First-principles data

With SevenNet-0 (machine-learned potential), we obtain for Au3Ag4In5 (Cm) (-0.75% biaxial strain in the (010) plane) an energy relative to the unstrained cell of 0.541 meV/atom and a mean in-plane stress, positive in tension of -0.543 GPa.